DFT results

- MgAg2SiTe4 (I-42m): r2SCAN meta-GGA calculated electronic band gap 1.0 eV